r2SCAN gives RbGeB3O7 (Pna21) (remark: signs depend on the cell's orientation) a linear EO (Pockels) coefficient r$_{33}$ of 1.49 pm/V, a linear EO (Pockels) coefficient r$_{23}$ of -1.08 pm/V, a linear EO (Pockels) coefficient r$_{51}$ of -0.81 pm/V, a linear EO (Pockels) coefficient r$_{42}$ of -0.67 pm/V and a linear EO (Pockels) coefficient r$_{13}$ of -0.58 pm/V. r2SCAN and r2SCAN+rVV10 gives orthorhombic MoP$_2$O$_8$ (P2$_1$2$_1$2) (remark: signs depend on the cell's orientation) a linear EO (Pockels) coefficient r$_{52}$ of -1.57 pm/V, a linear EO (Pockels) coefficient r$_{41}$ of -1.41 pm/V and a linear EO (Pockels) coefficient r$_{63}$ of -0.42 pm/V. r2SCAN predicts that Li4TaNb3O12 (R3) (remark: signs depend on the cell's orientation) has a linear EO (Pockels) coefficient r$_{33}$ of 26.6 pm/V, a linear EO (Pockels) coefficient r$_{51}$ of 16.1 pm/V, a linear EO (Pockels) coefficient r$_{13}$ of 9.06 pm/V, a linear EO (Pockels) coefficient r$_{22}$ of -4.78 pm/V, a linear EO (Pockels) coefficient r$_{11}$ of 0.25 pm/V and a linear EO (Pockels) coefficient r$_{41}$ of 0.00 pm/V. r2SCAN and r2SCAN+rVV10 predicts that tetragonal AgAlGeTe$_4$ (I-4) (remark: signs depend on the cell's orientation) has a linear EO (Pockels) coefficient r$_{41}$ of -8.61 pm/V, a linear EO (Pockels) coefficient r$_{63}$ of -7.62 pm/V, a linear EO (Pockels) coefficient r$_{51}$ of 4.32 pm/V and a linear EO (Pockels) coefficient r$_{13}$ of 3.19 pm/V.